[DD-r2SCAN] cubic diamond (carbon), complex formed by a vacancy and an As substitutional, lowest-energy configuration for each charge state: lowest principal elastic dipole moment at charge +1 and E_F = E_v (positive sign: defect expands the lattice) = -15.2 eV, intermediate principal value of the force dipole tensor (elastic dipole, positive for dilation of the crystal) in the +1 charge state, E_F at the valence band top = 31.0 eV, largest principal elastic dipole component, q = +1, Fermi level referenced to and set at the VBM (positive sign for lattice dilation) = 31.0 eV
[DD-r2SCAN] diamond cubic Si (Fd-3m), Te on Si's site next to interstitial F, in its lowest form at each charge (remark: unreliable, as a carrier is only weakly bound): lowest eigenvalue of the elastic dipole tensor in charge state 0 (positive for lattice expansion) = 9.8 eV, second-largest principal component of the elastic dipole tensor for charge state 0 (positive if the defect expands the lattice) = 13.7 eV, highest principal component of the elastic dipole tensor, P_max (charge state 0, positive for expansion of the host) = 13.7 eV
[HSE06] monoclinic hafnia, complex formed by a F interstitial and Ti on the Hf site, lowest-energy configuration for each charge state (remark: not checked against measurements): lowest principal elastic dipole moment at charge -1 and E_F = E_v (positive sign: defect expands the lattice) = -6.4 eV, intermediate principal value of the force dipole tensor (elastic dipole, positive for dilation of the crystal) in the -1 charge state, E_F at the valence band top = -2.7 eV, largest principal elastic dipole component, q = -1, Fermi level referenced to and set at the VBM (positive sign for lattice dilation) = -0.9 eV
[r2SCAN] 4H-SiC (P63mc), C on Si's site, in its lowest form at each charge (remark: not checked against measurements): lowest eigenvalue of the elastic dipole tensor in charge state 0 (positive for lattice expansion) = -13.9 eV, second-largest principal component of the elastic dipole tensor for charge state 0 (positive if the defect expands the lattice) = -13.9 eV, highest principal component of the elastic dipole tensor, P_max (charge state 0, positive for expansion of the host) = -13.6 eV